Calculated properties

orthorhombic Na₃AgS₂ in Ibam, neutral sulfur-site vacancy (V_S), supercell size: 24 atoms, reference: pure elements by DFT (r2SCAN) → formation energy 3.8 eV